DFT results

| crystal | symmetry | system | functional | remark | result |
|---|---|---|---|---|---|
| fluorinated rutile GeO2(110), with 5.6 terminal F and 5.6 bridging F per nm² | - | recoil ejection of GeF from the surface, Ge at z_top − 1.96 Å (z_top = highest atom), GeF kicked as one unit along the outward normal with its shared ligands, bonded to the surface via 4 Ge-O, 1 Ge-F and 1 F-Ge, A = 1.07 nm², T = 0 K, 18.0 eV recoil, single trajectory, fragment = kicked atoms + ligands that went with them − any that came off | r2SCAN molecular dynamics | - | F_restore on the departing fragment, t = 101.33 fs -0.54 eV/Å |
| monoclinic zirconium dioxide | - | Bi atom occupying a Zr lattice site, total magnetization (μB): 1 for q = 0, 0 for q = -1 | HISS | one charge is never the lowest (negative U); such barriers missed their lab check, and real ones can be far lower | classical electron trapping barrier from configuration-coordinate potential energy curves, defect charge 0 before capture 1.68 eV; electron capture barrier from Marcus theory (initial charge state 0) 1.90 eV |
| amorphous 1:4:1 indium-gallium-zinc oxide | - | O atom (of those within 4 Å) whose 1s level changes most at an O vacancy holding one H (charge +1) | r2SCAN ΔSCF | not checked against measurements; a learned potential made the glass; some sites include a lasting rearrangement of the glass | 1σ width of the O 1s core-level shift (CLS) distribution for 24 sites 0.47 eV |
| Ti2N | P42/mnm | Cd on N's site | RPBE on r2SCAN geometries | not checked against measurements | defect formation energy of dissolved Cd, chemical potentials set by bulk Cd and N2 8.96 eV |
| Si-N bond breaking by 2 HF (aqueous, Si3N4 cluster model Si(NH2)2(OH)-N(SiH3)2) | - | with 3 extra water molecules treated explicitly, 1 mol L⁻¹ preassembled etchant, via an associative pathway | PBE0-D3(BJ)/SMD//B3LYP-D4 | this method missed its lab check | Gibbs energy of the third reaction intermediate (adduct) minus the summed Gibbs energies of the individual reactants at 25 °C -98.3 kJ mol⁻¹; G(TS4) − G(separated reactants) at 25 °C (TS4 involving 2 H transfers) -32.0 kJ mol⁻¹; Gibbs free energy change from the separated reactants to the fourth intermediate (an adduct) at 25 °C -33.1 kJ mol⁻¹; G_rel (TS5, H transfer, 25 °C, zero at separated reactants) -28.0 kJ mol⁻¹; Gibbs free energy of the fifth intermediate (adduct) relative to the separated reactants at 25 °C -32.1 kJ mol⁻¹; ΔG(isolated reactants → TS6) at 25 °C with the Si-N bond breaking in TS6 -28.5 kJ mol⁻¹ |
| wet-etch step in which aqueous H2O2 breaks the Al-O bond of the Al2O3 cluster model AlCl2(H2O)-OAl(OH)2(H2O) while keeping its own O-O bond | - | 3 extra explicit H2O, [etchant] = 1 M, incoming ligand coordinates to the metal first | ωB97M-V/SMD//B3LYP-D4 | this method missed its lab check; the metal has fewer neighbors than in many solids, so may react far more easily than its film; the metal may hold too few waters; ωB97M-V's barriers on metals are below measured ones; forms with a further bridge, which can be much lower, were left out | gas-phase ΔEel part of the activation Gibbs energy at 25 °C 106.9 kJ mol⁻¹; continuum solvation correction ΔΔG_solv to the free-energy barrier at 25 °C -51.9 kJ mol⁻¹; ΔZPE term of the free-energy barrier ΔG‡ at 25 °C -2.3 kJ mol⁻¹; thermal contribution to the activation enthalpy (excluding zero-point energy) at 25 °C -0.3 kJ mol⁻¹; entropy term (-TΔS) of the free energy barrier at 25 °C 0.5 kJ mol⁻¹ |
| clean AlN(10-10) | - | etch step *AlBr + HBr(g) → *AlBr-Br + H (on 1 N), where Br is shared with Al (HBr splitting its H-Br bond; once the site has reacted with 1 HBr), cell area 0.93 nm² | rev-vdW-DF2//r2SCAN+rVV10 | not checked against measurements; a barrierless path may exist; the molecule first splits at other atoms | activation energy, Ea, relative to an intermediate 0.19 eV; E(TS) − E(separated reactants) -0.70 eV |
| a-GaZnO (Ga:Zn = 5:1) | - | O atom (neighbours Ga at 1.95 Å (which has 5 O), Ga at 1.97 Å (5 O), Ga at 2.09 Å (5 O), Zn at 2.21 Å (5 O)), defect-free, melt-quenched sample 1, broadened by 1 eV, energy scale aligned to the experimental peak of ZnO | r2SCAN with half a core hole | not checked against measurements; a learned potential made the glass | O K-edge XAS peak cross-section (1st of 3 peaks) 1.13 Mb; peak absorption cross section at the oxygen K edge (2nd peak out of 3) 0.97 Mb; photoabsorption cross-section σ at the 3rd of 3 O K-edge peaks 0.95 Mb |
| polar Pca2₁ phase of HfO2 with 3.12 cat.% Al and H on 1.56% of anion sites | - | 0 GPa, one Hf31AlO63H quasirandom supercell, lowest of the unconstrained ferroelectric switching paths found, 32 formula units | HSE06 on r2SCAN+rVV10 geometries | - | calculated energy band gap (at the transition state) 6.2 eV |
| beta-Ga2O3 | C2/m | Pb on Ga's site, on the Ga site with 6 O neighbours at a mean 2.00 Å, net spin 1 μB at charge 0 and 0 μB at charge -1 | HISS | one charge is never the lowest (negative U); this method missed its lab check | E(0/1-) - E_VBM 3.94 eV; E_CBM - E(0/1-) 1.45 eV |
| Y2O3 glass | - | reaction Y-O + NH3 → Y-NH2 + H-O of one molecule with one Y-O bond, one representative scissile bond (2.16 Å), attacked Y centre bound to 6 O, leaving-group O bound to 4 Y at 87°, 100° and 105° to the scissile bond | r2SCAN on r2SCAN+rVV10 geometries | not checked against measurements; a learned potential made the glass; other bonds change too; the search is unsure in glasses with a metal; includes a lasting rearrangement of the glass | pre-reaction complex (PRC) formation energy from the free gas molecule and the empty glass host 1.84 eV |
| InAlP2 | P-4m2 | Si atom occupying a P lattice site | r2SCAN with HSE06 band edges | this method missed its lab check | E(0/1-) - E_VBM 0.71 eV; E_CBM - E(0/1-) 1.56 eV |
| anosovite-type tantalum(V) nitride | - | Re atom occupying a Ta lattice site, occupying 8f with 6 N neighbours at an average 2.09 Å | DD-RSH-CAM | - | distance between Re and its nearest neighbor N in the +2 charge state 1.73 Å; Re off-site displacement, q = +2 0.14 Å; distance between Re and its nearest neighbor N in the +1 charge state 1.72 Å; Re off-site displacement, q = +1 0.13 Å; distance between Re and its nearest neighbor N in the 0 charge state 1.91 Å; Re off-site displacement, q = 0 0.06 Å |
| amorphous Ga-Zn oxide (Ga:Zn = 2:1) | - | O atom (of a hydroxyl; neighbours Zn at 1.91 Å (which has 4 O), Zn at 1.95 Å (4 O), Zn at 2.07 Å (4 O); H at 1.017 Å; 1.02 Å from the defect) at interstitial H (charge +1; as a hydroxyl; nearest metals Zn at 2.2 Å, Zn at 2.4 Å, Zn at 2.5 Å, Ga at 2.7 Å and Zn at 2.9 Å), 1 eV broadening, energy scale calibrated to ZnO's measured peak | r2SCAN with a full core hole | not checked against measurements; a learned potential made the glass | O K-edge XAS peak cross-section (1st of 3 peaks) 1.43 Mb; peak absorption cross section at the oxygen K edge (2nd peak out of 3) 0.48 Mb; photoabsorption cross-section σ at the 3rd of 3 O K-edge peaks 0.45 Mb |
| (111)-oriented SrZrO3/BaZrO3 perovskite superlattice | - | 3/1 cation-layer repeat, stress σ = 0, SG P21, axes apc ≤ bpc ≤ cpc | PBEsol on r2SCAN+rVV10 geometries | not checked against measurements | mean Born effective charge Z*aa of Sr 2.48 e; mean Born charge of strontium in the b direction 2.54 e; mean Born effective charge Z*cc of Sr 2.54 e; mean Born effective charge Z*aa of Ba 2.62 e; mean Born charge of barium in the b direction 2.70 e; mean Born effective charge Z*cc of Ba 2.70 e |
| V_O near the SiO2/Si0.5Ge0.5(001) interface, Si0.5Ge0.5 strained to Si | - | 5.7 Å into the amorphous SiO2 from interface 1, total charge 0, reaction: Si-Si + H2 → Si-H + H-Si | HISS + transition-state theory with a kT/h prefactor | one path at one site in one model; the reactants have a lower arrangement; not checked against measurements | common logarithm of the forward rate coefficient in s⁻¹, with zero-point correction, at 125 °C -9.3; common logarithm of the forward rate coefficient in s⁻¹, with zero-point correction, at 400 °C 0.0 |
| parallel bilayer of CdI2-type ZnBr2 on SnSe2 in AbC CaB stacking | - | stacking notation starts at the bottom, capitals mark anions, common in-plane lattice imposed on the layers | optB86b-vdW | not checked against measurements; sensitive to the choice of valence shells | E − E(AbC AbC) 67.14 meV per unit cell; d_int (distance between the layers' facing atomic planes) 3.804 Å |
| 4H-silicon carbide | - | Be atom occupying a C lattice site, 4H polytype, charge +3, spin 1/2, on the quasi-cubic site of C, about C1 symmetry, nucleus: C with 4 Si at 1.84 to 1.90 Å, 3.64 Å from the atom with the most spin | r2SCAN on HSE06 geometries | - | atomic spin population (Voronoi partitioning) 0.026 electrons |
| an intermediate of the gas-phase insertion TiI4 + GeH2 → Ti(GeH2I)I3 | - | singlet, with both the old and the new bonds | ωB97X-D3(BJ) | - | distance between the Ti and I atoms whose bond is broken in the reaction 2.69 Å; Mayer bond order of the Ti–I bond broken in the reaction 0.84; Ti–Ge distance (bond formed in the reaction) 2.44 Å; Ti-Ge Mayer bond order (bond formed by the reaction) 0.82; Ge–I distance (bond formed in the reaction) 2.75 Å; Ge-I Mayer bond order (bond formed by the reaction) 0.48 |
| CaAg2 | Imma | (101) top surface, current in that plane and perpendicular to [11-1], single crystal with fully diffuse surfaces | r2SCAN + a Boltzmann size-effect model | not checked against measurements; its bulk resistivity comes from a calculation that missed its lab check | ρ_film (5 nm, 295 K) 23.9 μΩ-cm; ρ_film (10 nm, 295 K) 16.9 μΩ-cm; ρ_film (20 nm, 295 K) 13.0 μΩ-cm |
| electrochemical reduction of [GeCl3(OH)2]⁻(aq) to [GeCl3]⁻(aq) + 2 H2O by 2 e⁻ and 2 H⁺ | - | - | r2SCAN-D4/SMD//B3LYP-D4 with 12 explicit outer waters | the method's mean absolute error on like measurements is 0.30 V | standard reduction potential E° versus the standard hydrogen electrode -0.08 V |
| pristine Cu2O(111) surface | - | reaction CuCl(PMe3)* + PMe3(g) → CuCl(PMe3)2* at a top Cu atom (originally bonded to 1 O), 1.24 nm² supercell | RPBE//r2SCAN+rVV10 | not checked against measurements; a state may be metastable; its electronic state is in doubt | ΔE_rxn for the ligand-uptake step 0.20 eV |
| α-aluminum oxide | R-3c | Zr atom occupying an Al lattice site paired with a Cl atom occupying an O lattice site, charge 0, spin 1, about C1 symmetry, nucleus: Al with 5 O at 1.77 to 2.04 Å and 1 Cl at 2.11 Å, 4.0 Å from the atom with the most spin | r2SCAN on HSE06 geometries | the ground state is unsure | ²⁷Al nuclear quadrupole coupling constant (NQCC) -6.73 MHz; atomic spin population (Voronoi partitioning) 0.023 electrons |
| wurtzite Al0.67Sc0.33N with Mg on 2.08% of the cation sites and Si on 2.08% of the cation sites | - | stress-free, one quasi-random Al30Sc16SiMgN48 cell, lowest unconstrained path found for polarization reversal in 48 formula units | r2SCAN+rVV10 | - | VTS per cation 23.11 Å^3; lattice parameter ratio c/a of the transition-state structure 1.489; calculated energy band gap (at the transition state) 3.0 eV |